Calculations on the etch reaction CoCl2(s) + pyridine(g) → CoCl2(py)(g) (py = pyridine) of bulk CoCl2 (R-3m) with r2SCAN+rVV10 yield an overall reaction energy per atom removed of 0.88 eV.
Calculations on the reaction Zn* + 2 F* + PMe3(g) → Zn vacancy + ZnF2(PMe3)(g) at a top Zn atom (originally bonded to 4 F and 1 O) on fluorinated wurtzite ZnO(10-10), with 11.9 F per nm² (1.34 nm² cell) with r2SCAN+rVV10 (remark: not checked against measurements; the surface is metastable, as it has a lower form) yield an overall reaction energy per atom removed of 1.63 eV.
With ωB97M-V//r2SCAN+rVV10, we obtain for the reaction Zr* + 4 F* + 3 SiCl4(g) → Zr vacancy + ZrFCl3(g) + 3 SiFCl3(g) at a top Zr atom (originally bonded to 6 F) on β-ZrF$_{4}$ (100) surface (cell area 1.54 nm²) (remark: r2SCAN+rVV10 missed its lab check on which materials etch) an overall reaction energy per atom removed of 2.58 eV.
With r2SCAN+rVV10, we obtain for the etch reaction FeCl2(s) + PMe3(g) → FeCl2(PMe3)(g) of FeCl$_{2}$ bulk phase (C2/m) an overall reaction energy per atom removed of 0.65 eV.
Calculations on the reaction Al* + 3 F* + 2 PMe3(g) → AlF3(PMe3)2(g) at the added Al atom (originally bonded to 5 F) on alpha-AlF$_{3}$ (01$\bar{1}$2) slab with one surplus AlF$_{3}$ formula unit on the surface (cell area 1.92 nm²) with RPBE//r2SCAN+rVV10 (remark: not checked against measurements) yield an overall reaction energy per atom removed of 0.21 eV.
Calculations on the reaction Hf* + 4 F* + 4 CH4(g) → Hf vacancy + Hf(CH3)4(g) + 4 HF(g) at a top Hf atom (originally bonded to 6 F) on amorphous-phase HfF$_{4}$ (cell area 1.39 nm²) with RPBE//r2SCAN+rVV10 (remark: r2SCAN+rVV10 missed its lab check on which materials etch; one site of one small amorphous model) yield an overall reaction energy per atom removed of 10.27 eV.
Calculations on the etch reaction BaF2(s) + 2 PEt3(g) → BaF2(PEt3)2(g) of BaF$_{2}$ bulk phase (Fm-3m) with r2SCAN+rVV10 yield an overall reaction energy per atom removed of 2.74 eV.
With RPBE//r2SCAN+rVV10, we obtain for the etch reaction TiO2(s) + 4 CH3OH(g) → Ti(OCH3)4(g) + 2 H2O(g) of TiO$_{2}$ bulk phase (P42/mnm) (remark: only r2SCAN+rVV10 has a lab check's verdict) an overall reaction energy per atom removed of -0.09 eV.
Calculations on the reaction Y* + 3 F* + 3 CH4(g) → Y vacancy + Y(CH3)3(g) + 3 HF(g) at a top Y atom (originally bonded to 3 O and 3 F) on fluorinated Y$_{2}$O$_{3}$(111) surface of the bixbyite phase at a F coverage of 3.1 nm⁻² (cell area 1.94 nm²) with RPBE//r2SCAN+rVV10 (remark: r2SCAN+rVV10 missed its lab check on which materials etch) yield an overall reaction energy per atom removed of 14.16 eV.
With HSE06-D3(BJ)//r2SCAN+rVV10, we obtain for the reaction In* + 3 F* + 2 Sn(acac)2(g) → In vacancy + InF(acac)2(g) + 2 SnF(acac)(g) at a top In atom (originally bonded to 6 F) on InF$_{3}$(01$\bar{1}$2) (cell area 1.17 nm²) (remark: r2SCAN+rVV10 missed its lab check on which materials etch) an overall reaction energy per atom removed of 3.10 eV.
Calculations on the reaction Zr* + 4 F* + 3 Hhfac(g) → Zr vacancy + ZrF(hfac)3(g) + 3 HF(g) at a top Zr atom (originally bonded to already come out onto the surface, 6.4 Å from its site, and has 6 F) on fluorinated monoclinic ZrO2(-111), with 18.0 F per nm² (in a rebuilt form of the surface, 1.33 nm² cell) with RPBE//r2SCAN+rVV10 (remark: r2SCAN+rVV10 missed its lab check on which materials etch; the surface has many rebuilt forms, and lower ones may exist; the surface is metastable, as it has a lower form) yield an overall reaction energy per atom removed of 1.79 eV.
With RPBE//r2SCAN+rVV10, we obtain for the reaction Ga* + 3 F* + C2H6(g) → Ga vacancy + GaF2(C2H5)(g) + HF(g) at a top Ga atom (originally bonded to 5 F) on GaF$_{3}$(01$\bar{1}$2) (5-fold-coordinated site) (cell area 2.01 nm²) (remark: r2SCAN+rVV10 missed its lab check on which materials etch) an overall reaction energy per atom removed of 2.83 eV.
With rev-vdW-DF2//r2SCAN+rVV10, we obtain for the reaction Zn* + 2 Cl* + CH4(g) → Zn vacancy + ZnCl(CH3)(g) + HCl(g) at a top Zn atom (originally bonded to 4 Cl) on ZnCl$_{2}$(100) (δ polymorph) (cell area 1.82 nm²) (remark: r2SCAN+rVV10 missed its lab check on which materials etch) an overall reaction energy per atom removed of 3.47 eV.
With r2SCAN+rVV10, we obtain for the reaction Cu* + 2 Cl* + NH3(g) → Cu vacancy + CuCl2(NH3)(g) at a top Cu atom (originally bonded to 4 Cl) on CuCl$_{2}$(001) (cell area 1.67 nm²) (remark: not checked against measurements; a lower magnetic state may exist) an overall reaction energy per atom removed of 2.22 eV.
Calculations on the reaction Al* + 3 F* + H2(g) → Al vacancy + AlHF2(g) + HF(g) at a top Al atom (originally bonded to 2 O and 2 F) on amorphous Al$_{2}$O$_{3}$ film surface carrying 7.2 fluorine atoms per nm² (cell area 1.11 nm²) with RPBE//r2SCAN+rVV10 (remark: r2SCAN+rVV10 missed its lab check on which materials etch; one patch of a glass that a learned potential made; the surface is metastable, as it has a lower form) yield an overall reaction energy per atom removed of 3.18 eV.
With r2SCAN+rVV10, we obtain for the reaction Cd* + 2 F* + Hhfac(g) → Cd vacancy + CdF(hfac)(g) + HF(g) at a top Cd atom (originally bonded to 7 F) on CdF$_{2}$(111) (cell area 1.50 nm²) (remark: this method missed its lab check on which materials etch) an overall reaction energy per atom removed of 4.33 eV.